Crystal & Case & Method & Remark & Result \\
\hline
(Zn, Nb)-codoped w-GaN with Zn on 25% and Nb on 12.5% of cation sites & stress-free, one quasi-random Ga30Zn12Nb6N48 cell, single domain & r²SCAN+rVV10 & this method missed its lab check & piezo coefficient d33 5.2 pm/V; piezo coefficient d31 -2.2 pm/V; piezo coefficient d15 -3.0 pm/V; d33,f (clamped film, along c) 3.62 pm/V \\
charge-compensated wurtzite Al$_{0.83}$Sc$_{0.17}$N with 2.08% of the cation sites and 2.08% of the N sites vacant & stress-free, one quasi-random Al39Sc8N47 cell, single domain & HSE06 & - & piezo coefficient d33 12.4 pm/V; piezo coefficient d31 -4.3 pm/V; piezo coefficient d15 -2.7 pm/V; d33,f (clamped film, along c) 8.41 pm/V \\
polar orthorhombic (Pca21) HfO2 with Ni on 6.25% of the cation sites and compensating vacancies on 3.12% of the O sites & stress-free, one quasi-random Hf30Ni2O62 cell, single domain, axis 1 the long one and 3 along the polarization as counted from fluorite & r²SCAN & not checked against measurements & piezo coefficient d33 -0.7 pm/V; piezo coefficient d31 -2.4 pm/V; piezo coefficient d32 -1.7 pm/V; piezo coefficient d15 -1.7 pm/V; piezo coefficient d24 7.2 pm/V; d33,f (clamped film, along c) -1.99 pm/V \\
ZrO$_2$ (polar orthorhombic, Pca2_1) co-doped with Y on 6.25% and Ti on 3.12% of cation sites, with charge-compensating vacancies on 1.56% of the O sublattice & stress-free, one quasi-random Zr29Y2TiO63 cell, single domain, axis 1 the long one and 3 along the polarization as counted from fluorite & HSE06 & not checked against measurements; uncertain, as one strain is very soft; functionals disagree widely & piezo coefficient d33 -40.5 pm/V \\